Calculated properties

PBEsol on r2SCAN geometries gives the recoil ejection of Si from the surface of H-passivated 2×1 Si(100) surface with each dimer atom capped by a single H (kick along the outward normal to the Si atom, which has 4 Si-Si bonds to the surface and lies 2.61 Å below the highest atom, 1.18 nm² cell at 0 K) (remark: the same calculation in r2SCAN missed its lab check on differences between elements' cohesive energies) a vertical dissociation energy for removing a neutral silicon atom at fixed geometry of 9.27 eV.